Computed values

formula, symmetry, method, remark, result
Au2LaSb2Sr, P-3m1, PET-MAD-S 1.6 (machine-learned potential), -, shear modulus (Hill average) 25.70 GPa; Young's modulus (Hill average) 66.66 GPa; elastic constant C11 108.5 GPa; elastic constant C12 55.83 GPa; elastic constant C13 33.27 GPa; elastic constant C33 61.72 GPa
Ge2Rh, I4/mcm, PET-OMAD-S (machine-learned potential), -, shear modulus (Hill average) 51.45 GPa; Young's modulus (Hill average) 137.4 GPa; elastic constant C11 225.6 GPa; elastic constant C12 101.3 GPa; elastic constant C13 90.74 GPa; elastic constant C33 239.0 GPa
AuLaO2, R-3m, DFT-PBEsol, -, shear modulus (Hill average) 20.06 GPa; Young's modulus (Hill average) 56.66 GPa; elastic constant C11 154.8 GPa; elastic constant C12 68.69 GPa; elastic constant C13 81.69 GPa
Nb4Ru3Mo2, P-3m1, MACE-MPA-0 (machine-learned potential), -, shear modulus (Hill average) 84.66 GPa; Young's modulus (Hill average) 228.7 GPa; elastic constant C11 379.5 GPa; elastic constant C12 218.5 GPa; elastic constant C13 201.9 GPa; elastic constant C33 308.8 GPa
Hg6S5Se, P31m, DFT-PBEsol, -, shear modulus (Hill average) 15.26 GPa; Young's modulus (Hill average) 42.10 GPa; elastic constant C11 79.98 GPa; elastic constant C12 51.27 GPa; elastic constant C13 42.61 GPa; elastic constant C33 91.00 GPa
Al3As2Sb, P3m1, PET-MAD-S 1.6 (machine-learned potential), -, shear modulus (Hill average) 34.54 GPa; Young's modulus (Hill average) 87.16 GPa; elastic constant C11 110.8 GPa; elastic constant C12 38.04 GPa; elastic constant C13 31.39 GPa; elastic constant C33 126.1 GPa
Au2PtY, I4/mmm, MACE-MPA-0 (machine-learned potential), -, shear modulus (Hill average) 41.21 GPa; Young's modulus (Hill average) 111.5 GPa; elastic constant C11 167.6 GPa; elastic constant C12 105.9 GPa; elastic constant C13 105.4 GPa; elastic constant C33 171.8 GPa
KTe2Tl, I4/mcm, PET-OMAD-S+D3(BJ) (machine-learned potential), -, shear modulus (Hill average) 14.68 GPa; Young's modulus (Hill average) 36.62 GPa; elastic constant C11 38.45 GPa; elastic constant C12 14.52 GPa; elastic constant C13 16.70 GPa; elastic constant C33 46.19 GPa
Hg3Mg3S4Se2, P3m1, DFT-PBEsol, -, shear modulus (Hill average) 15.01 GPa; Young's modulus (Hill average) 41.23 GPa; elastic constant C11 76.37 GPa; elastic constant C12 47.59 GPa; elastic constant C13 40.71 GPa; elastic constant C33 79.29 GPa
AlFeH6, R-3, DFT (r2SCAN), -, shear modulus (Hill average) 41.83 GPa; Young's modulus (Hill average) 94.61 GPa; elastic constant C11 93.16 GPa; elastic constant C12 2.44 GPa; elastic constant C13 19.90 GPa; elastic constant C33 121.8 GPa
CsYSeTe, R3m, PET-MAD-S 1.6 (machine-learned potential), -, shear modulus (Hill average) 19.84 GPa; Young's modulus (Hill average) 49.75 GPa; elastic constant C11 58.94 GPa; elastic constant C12 18.54 GPa; elastic constant C13 19.52 GPa; elastic constant C33 71.52 GPa
CdHgSe4Zn2, R3m, Stillinger-Weber (force field), -, shear modulus (Hill average) 26.12 GPa; Young's modulus (Hill average) 68.38 GPa; elastic constant C11 106.4 GPa; elastic constant C12 44.79 GPa; elastic constant C13 36.61 GPa; elastic constant C33 91.34 GPa
AsCaLi, I4/mmm, hybrid DFT (HSE06), -, shear modulus (Hill average) 24.95 GPa; Young's modulus (Hill average) 62.94 GPa; elastic constant C11 104.5 GPa; elastic constant C12 19.19 GPa; elastic constant C13 12.21 GPa; elastic constant C33 99.95 GPa
Hg4STe3, P-43m, DFT-PBEsol, -, shear modulus (Hill average) 11.41 GPa; Young's modulus (Hill average) 31.59 GPa; highest zone-centre vibration of the computed cell 217.5 cm⁻¹; energy of mixing from HgTe and HgS in the F-43m structure 22.43 meV/atom; Poisson's ratio (Hill average) 0.384; longitudinal speed of sound in a polycrystal 2.775 km/s
YTlGeCl6, P312, SevenNet-l3i5 (machine-learned potential), -, shear modulus (Hill average) 2.41 GPa; Young's modulus (Hill average) 6.88 GPa; elastic constant C11 26.80 GPa; elastic constant C12 22.58 GPa; elastic constant C13 11.39 GPa; elastic constant C33 15.62 GPa
KNaTeBrCl5, P1, DFT-PBEsol, -, shear modulus (Hill average) 3.94 GPa; Young's modulus (Hill average) 10.54 GPa; highest zone-centre vibration of the computed cell 265.4 cm⁻¹; energy of mixing from KNaTeBr6 and KNaTeCl6 in the P312 structure 0.108 meV/atom; Poisson's ratio (Hill average) 0.337; longitudinal speed of sound in a polycrystal 2.488 km/s
K2O6OsSr, Fm-3m, MACE-MPA-0 (machine-learned potential), -, shear modulus (Hill average) 27.44 GPa; Young's modulus (Hill average) 73.24 GPa; elastic constant C11 155.6 GPa; elastic constant C12 32.66 GPa; elastic constant C44 14.89 GPa; Poisson's ratio (Hill average) 0.334
ScZr4, I4/m, PET-OMat-S (machine-learned potential), -, shear modulus (Hill average) 29.79 GPa; Young's modulus (Hill average) 79.01 GPa; elastic constant C11 110.2 GPa; elastic constant C12 56.08 GPa; elastic constant C13 60.41 GPa; elastic constant C33 107.1 GPa
In4AlGaP2Sb4, P1, DFT-PBEsol, -, shear modulus (Hill average) 26.68 GPa; Young's modulus (Hill average) 68.42 GPa; highest zone-centre vibration of the computed cell 404.7 cm⁻¹; energy of mixing from In2AlPSb2 and In2GaPSb2 in the Cm structure 0.532 meV/atom; Poisson's ratio (Hill average) 0.282; Vickers hardness (empirical estimate) 4.029 GPa
AlSeTe3TlZn, P1, DFT-PBEsol, -, shear modulus (Hill average) 16.40 GPa; Young's modulus (Hill average) 41.98 GPa; Poisson's ratio (Hill average) 0.280; longitudinal speed of sound in a polycrystal 2.994 km/s; transverse speed of sound in a polycrystal 1.656 km/s
Ca2LaNbO6, R-3, MACE-MPA-0+D3(BJ) (machine-learned potential), -, shear modulus (Hill average) 56.27 GPa; Young's modulus (Hill average) 146.6 GPa; elastic constant C11 234.7 GPa; elastic constant C12 109.2 GPa; elastic constant C13 69.74 GPa; elastic constant C33 173.4 GPa
Br4Cs2I2Te, C2/m, PET-OMAD-S+D3(BJ) (machine-learned potential), -, shear modulus (Hill average) 8.72 GPa; Young's modulus (Hill average) 22.71 GPa; Poisson's ratio (Hill average) 0.303; longitudinal speed of sound in a polycrystal 2.468 km/s; transverse speed of sound in a polycrystal 1.313 km/s; elastic Debye temperature 133.2 K
Y2LuF3Br6, C2/m, HSE06+D3(BJ), -, shear modulus (Hill average) 17.10 GPa; Young's modulus (Hill average) 42.35 GPa; highest zone-centre vibration of the computed cell 517.6 cm⁻¹; energy of mixing from YFBr2 and LuFBr2 in the Immm structure 0.055 meV/atom; Poisson's ratio (Hill average) 0.239
C5HfSi4, P3m1, GFN1-xTB (tight binding), doubtful: the cell is unstable against strain in DFT, shear modulus (Hill average) 47.30 GPa; Young's modulus (Hill average) 129.9 GPa; elastic constant C11 331.3 GPa; elastic constant C12 105.9 GPa; elastic constant C13 78.60 GPa; elastic constant C33 345.7 GPa